{"formula": "gas-phase dissociative ionization e⁻ + Si(NMe2)2(OH) → Si(NMe2)(OH) + NMe2⁺ (rearranged) + 2 e⁻", "xc": "PBE0-D3(BJ)//ωB97X-D3(BJ)", "remark": "not checked against measurements", "reaction threshold energy from thermochemistry at 0 K [eV]": 7.79}
{"formula": "gas-phase ion-pair formation e⁻ + GaH(NMe2)2 → GaH(NMe2)⁻ + NMe2⁺ (rearranged) + e⁻", "xc": "PBE0-D3(BJ)//ωB97X-D3(BJ)", "remark": "not checked against measurements", "reaction threshold energy from thermochemistry at 0 K [eV]": 7.67}
{"formula": "the gas-phase dissociative ionization e⁻ + La(NCO)3 → La(NCO)2 + NCO⁺ + 2 e⁻", "xc": "r²SCAN-D4//ωB97X-D3(BJ)", "remark": "not checked against measurements", "reaction threshold energy from thermochemistry at 0 K [eV]": 16.79}
{"formula": "gas-phase ion-pair formation e⁻ + ScCp2(SH) → ScCp2⁺ + SH⁻ + e⁻", "xc": "r²SCAN-D4//ωB97X-D3(BJ)", "remark": "not checked against measurements", "reaction threshold energy from thermochemistry at 0 K [eV]": 6.80}
{"formula": "gas-phase dissociative ionization e⁻ + WCl5(NMe3) → WCl5 + NMe3⁺ + 2 e⁻", "xc": "B2GP-PLYP-D3(BJ)//ωB97X-D3(BJ)", "remark": "not checked against measurements", "reaction threshold energy from thermochemistry at 0 K [eV]": 8.93}
{"formula": "gas-phase dissociative ionization e⁻ + PtCp(OH) → Pt(OH)⁺ + Cp + 2 e⁻", "xc": "CCSD(T)//ωB97X-D3(BJ)", "remark": "not checked against measurements", "reaction threshold energy from thermochemistry at 0 K [eV]": 12.93}
{"formula": "the gas-phase dissociative ionization e⁻ + SiCl3(hfac) → SiCl3 + hfac⁺ (rearranged) + 2 e⁻", "case": "hfac: hexafluoroacetylacetonato", "xc": "ωB97M-V//ωB97X-D3(BJ)", "remark": "not checked against measurements", "reaction threshold energy from thermochemistry at 0 K [eV]": 14.28}
{"formula": "the gas-phase ion-pair formation e⁻ + BCl2(NiPr2) → BCl2⁻ + NiPr2⁺ (rearranged) + e⁻", "xc": "PBE0-D3(BJ)//ωB97X-D3(BJ)", "remark": "not checked against measurements", "reaction threshold energy from thermochemistry at 0 K [eV]": 8.52}
{"formula": "the gas-phase dissociative electron attachment e⁻ + Pt(OH)(Me-amd) → Pt(OH) + Me-amd⁻", "case": "Me-amd: N,N'-dimethylacetamidinato", "xc": "B2GP-PLYP-D3(BJ)//ωB97X-D3(BJ)", "remark": "not checked against measurements", "reaction threshold energy from thermochemistry at 0 K [eV]": 2.37}
{"formula": "the gas-phase ion-pair formation e⁻ + NbCl5(OMe2) → NbCl5⁻ + Me2O⁺ + e⁻", "xc": "B2GP-PLYP-D3(BJ)//ωB97X-D3(BJ)", "remark": "not checked against measurements", "reaction threshold energy from thermochemistry at 0 K [eV]": 7.58}
{"formula": "gas-phase dissociative ionization e⁻ + SbCl2(NHtBu) → SbCl2⁺ + NHtBu + 2 e⁻", "xc": "B2GP-PLYP-D3(BJ)//ωB97X-D3(BJ)", "remark": "not checked against measurements", "reaction threshold energy from thermochemistry at 0 K [eV]": 11.02}
{"formula": "gas-phase dissociative ionization e⁻ + Co(CO)2(NO)(NMe3) → Co(CO)2(NMe3)⁺ + NO + 2 e⁻", "xc": "ωB97M-V//ωB97X-D3(BJ)", "remark": "not checked against measurements; spin-contaminated", "reaction threshold energy from thermochemistry at 0 K [eV]": 7.30}